According to hybrid DFT (HSE06), cubic IrMnHfGe (space group F-43m) has an E_form of -0.28 eV per atom.

At the PET-OMAD-S (machine-learned potential) level, hexagonal GaZnY (space group P-6m2) shows an E_form of -0.61 eV per atom.

At the HSE06+D3(BJ) level, C29H23OP (space group Cc) shows a calculated E_g of 4.47 eV.

According to MS-PBEl, CrGeO3 (space group Pmma) (spins ferromagnetic) has an electronic density of states near the Fermi level (within about 0.2 eV) of 0.236 states/eV per atom, a spin polarization ratio near the Fermi energy of 68.49 % and a largest local magnetic moment (spin contribution) of 3.583 Bohr magnetons.

According to DFT (r2SCAN), CaIrO3-type magnesium metagermanate has a unit-cell edge length a of 2.810 Å, a unit-cell parameter b of 9.335 Å, a unit-cell parameter c of 6.931 Å, a ρ_calc of 5.294 g/cc, a mean NN distance of 1.930 Å and a min. Ge–1NN distance of 1.901 Å. Experimentally, MgGeO3 (ilmenite, R-3) has a density of 4.97 g/cm³.

At the DFT-PBEsol level, orthorhombic Co2Fe2Mn3 (space group Fmmm) shows a cell volume per atom of 10.7 Å³ per atom.

At the WC level, orthorhombic In4CoLa (space group Cmcm) shows an electronic density of states near the Fermi level (within about 0.4 eV) of 0.555 states/eV per atom.

According to M05, rhombohedral Mg3BeS2Se2 (space group R3m) has a calculated E_g of 4.88 eV.

According to DFT-PBEsol, tetragonal PdU2C2 (space group I4/mmm) has an E_form of -0.14 eV per atom.

According to HSE06+D3, triclinic C8H16N2O8S2 (space group P-1) (at 4.5 GPa) has a maximum distance from H to its first-shell neighbors of 1.334 Å and a volume change of -13.16 %.

At the OFR2 level, orthorhombic Sn2BiScSr2O9 (space group Cmmm) shows an effective mass of electrons of 0.56 m0.

At the r2SCAN+SOC level, tetragonal Fe3Ta2Nb (space group P4/mmm) shows a calculated E_g of 0.00 eV.

According to DFT (r2SCAN), monoclinic ordered In0.125Al0.875As0.875P0.125 (space group Cm) (-3% biaxial strain in the (100) plane) has a cell volume per atom of 22.1 Å³ per atom.

According to PBEsol+SOC, tetragonal Co5Pt4Mn (space group P4/m) has an electronic density of states near the Fermi level (within about 0.2 eV) of 1.398 states/eV per atom, a largest local magnetic moment (spin contribution) of 2.999 Bohr magnetons and a maximum absolute site-resolved orbital moment m_orb of 0.096 Bohr magnetons.

According to DFT (r2SCAN), trigonal MoHfCN (space group P3m1) (remark: doubtful) has an E_form of -0.55 eV per atom.

According to DFT-PBEsol, cubic Ca3GeO5 (space group P-43m) has a cell volume per atom of 14.2 Å³ per atom.

According to PET-OMat-S (machine-learned potential), cubic NiTi4InSe8 (space group F-43m) (on the lattice of InCr4NiSe8) has a longitudinal sound speed in the polycrystalline material of 4.599 km s⁻¹, a transverse elastic wave velocity in the polycrystal of 2.141 km s⁻¹ and a Debye temperature (elastic) of 258.4 K.

At the PBEsol+DMFT level, orthorhombic MoAs2 (molybdenum diarsenide) (space group Cmc21) (+2% biaxial strain in the (001) plane) shows a long-time d-shell moment in the paramagnet (maximum over sites) of 0.097 Bohr magnetons, a highest instantaneous on-site magnetic moment of the d electrons of 1.743 Bohr magnetons and an effective mass enhancement of 1.118.

At the PET-OMat-S (machine-learned potential) level, Bi3SbV4O16 (space group P2) shows a cell volume per atom of 13.8 Å³ per atom.

At the DFT-PBEsol level, Ti3C (space group Pnma) shows a calculated E_g of 0.00 eV.

According to SG4, tetragonal Ni3Pt2CoSi6 (space group P4mm) has a spectral reflectance at 589 nm of 50.32 %, an index of refraction n for 589 nm light of 3.489, an absorption index k at 589 nm of 2.818, an index of refraction n for 193 nm light of 1.914 and an absorption index k at 193 nm of 2.528.

According to DFT-PBEsol, tetragonal ordered Cs0.5K0.5GaPb (space group P4mm) has an E_form of -0.14 eV per atom.

At the hybrid DFT (HSE06) level, monoclinic ZrGeSi2O8 (space group Pm) (remark: doubtful: it includes the strain energy of another functional's geometry) shows an E_form of -2.59 eV per atom.

According to HLE16, tetragonal InAlCuAgSe4 (space group I-4) (remark: doubtful) has an average ε_∞ of 5.962 and an isotropically averaged refractive index n(λ → ∞) of 2.442.

At the DFT (r2SCAN) level, monoclinic Cu5Ag3 (space group Cm) shows a cell volume per atom of 13.8 Å³ per atom.

According to vdW-DF-C09, alpha-PbO2-type magnesium hydride has an effective mass of electrons of 0.51 m0.

According to RPA@r2SCAN, trigonal TaO2 (tantalum dioxide) (space group P-3m1) has an E_form of -2.38 eV per atom.

According to hybrid DFT (HSE06), tetragonal Al4InN2P3 (space group I-4m2) (remark: doubtful) has a calculated minimum direct band gap of 0.437 eV.

According to AM05, monoclinic Ta2As2P (space group Cm) (remark: doubtful: it includes the strain energy of another functional's geometry) has an E_form of -0.45 eV per atom.

At the TM level, tetragonal PdPtSb4 (space group P4/mmm) shows an electronic density of states near the Fermi level (within about 0.2 eV) of 0.312 states/eV per atom.

According to PET-MAD-S 1.6+D3(BJ) (machine-learned potential), trigonal ordered HfPtS1.5Se2.5 (space group P3m1) has a cell volume per atom of 22.1 Å³ per atom.

At the DFT (r2SCAN) level, C12H28NiP2Se4 (space group P21/c) (at 1.5 GPa) shows a calculated minimum direct band gap of 1.329 eV.